Calculated properties

r2SCAN meta-GGA predicts that zinc at the Σ5 (310)[001] symmetric tilt grain boundary in bcc molybdenum (substituted for Mo where the boundary is most open, one solute atom per 0.78 nm² of grain boundary) (remark: this method missed its lab check) has a segregation energy from a substitutional site in bulk Mo (negative if bound) of -0.15 eV.
DFT (PBEsol) predicts that Re at the Mo(110)/TiN(111) coincidence interface with N-terminated TiN (one impurity atom per 0.98 nm², near-coincidence match of 14:13 surface cells, in-plane rotation 0.8°, misfit accommodated by straining TiN 0.2% and -2.7%) (remark: not checked against measurements; an idealized interface, with no sites tried inside the TiN) has a segregation energy from a substitutional site in bulk Mo (negative if bound) (most stable site) of -0.23 eV.